Computed values

Q: What does r²SCAN+rVV10 give for the reaction Ga(C2H5)3(g) → Ga(C2H5)2* + C2H5* (dissociative adsorption; the two halves go to facing atoms of two dimer rows) at whichever two nearby dimer atoms give the lowest path (bare Si and bare Si) on 2×1 reconstruction of the clean Si(001) surface (in-plane supercell area 2.36 nm²)?
A: The ZPE contribution to the adsorption energy of the precursor state before reaction is 0.01 eV.

Task: estimate the r²SCAN+rVV10 result for the reaction SiCl4(g) + H* → SiCl3* + HCl(g) (exchange with a surface group; the two bonds swap partners) at a surface Ge atom next to Si on H-covered Si(001)-2×1 (2.36 nm² cell).
Answer: ZPE contribution to the adsorption energy of the precursor state before reaction 0.01 eV and zero-point correction to ΔE_rxn, from the separated reactants to the separated products -0.04 eV

Task: estimate the r²SCAN+rVV10 result for the reaction O-SiH(NMe2)2* + H → O-SiH(NMe2)* + HNMe2 (ligand's removal by a hydrogen atom; following O-H* + SiH(NMe2)3 → O-SiH(NMe2)2* + HNMe2; the grafted Si is bonded to one O of the surface) on α-cristobalite SiO2(101) with single silanols (one OH per surface Si) at 4.9 per nm² (in-plane supercell area 1.63 nm²).
Answer: ZPE contribution to the adsorption energy of the precursor state before reaction 0.06 eV and zero-point correction to ΔE_rxn, from the separated reactants to the separated products 0.22 eV

Task: estimate the r²SCAN+rVV10 result for the etch step (*C)3Si(OH) + HBr(g) → (*C)3SiBr + H2O(g) (HBr replacing OH) on 4H-SiC(0001) with one OH bonded to every surface silicon atom (A_cell = 0.98 nm²) (remark: on the hexagonally stacked one of this polytype's two terraces).
Answer: zero-point contribution to the adsorption energy of the reactant 0.05 eV and change in zero-point energy from isolated reactants to isolated products 0.03 eV

Task: estimate the r²SCAN+rVV10 result for the reaction B2H6(g) → BH3* + BH3(g) (dissociative adsorption) at the two atoms of one dimer (bare Ge and bare Ge) on otherwise Cl-covered Ge(001)-2×1 (2.56 nm² cell).
Answer: ZPE contribution to the adsorption energy of the precursor state before reaction 0.02 eV and zero-point correction to ΔE_rxn, from the separated reactants to the separated products -0.20 eV

Task: estimate the r²SCAN+rVV10 result for the reaction N-H* + SiH2Cl2 → N-SiHCl2* + H2 (first ligand exchange) on β-Si3N4(0001) slab with 6.0 NH2 and 6.0 NH surface sites per nm² (A_cell = 1.50 nm²).
Answer: zero-point vibrational energy (ZPVE) correction to the adsorption energy prior to reaction 0.03 eV